Calculations on Co$_{2}$NiPt in #65 (on the lattice of Co2PtPd) with LDA yield a net magnetic moment μ of 1.15 Bohr magnetons per atom.

With PBE+U, we obtain for Ca$_{2}$HfMnO$_{6}$ in #225 a net magnetic moment μ of 0.00 Bohr magnetons per atom.

With PBE, we obtain for FeCoB2 in Amm2 a net magnetic moment μ of 0.20 Bohr magnetons per atom.

Calculations on AlMnO$_{6}$Y$_{2}$ in #148 with PBEsol yield a net magnetic moment μ of 0.40 Bohr magnetons per atom.

With PBEsol, we obtain for BaMnNbSb$_{2}$ in #119 (on the lattice of BaNbMnAs2) a net magnetic moment μ of 0.36 Bohr magnetons per atom.

With PBE, we obtain for AlEuGa$_{3}$ in #107 (+2.4% uniaxial strain along [001]) a net magnetic moment μ of 1.38 Bohr magnetons per atom.

Calculations on PtSiTi in #216 with WC yield a net magnetic moment μ of 0.06 Bohr magnetons per atom.

Calculations on Co7GeSi in P3m1 with WC yield a net magnetic moment μ of 0.97 Bohr magnetons per atom.